First-principles data

monoclinic Cs2Zn2Si8O19 (C2, No. 5) | HSE06 | computed Eg (direct): 6.45 eV | computed energy gap including spin-orbit interaction: 6.27 eV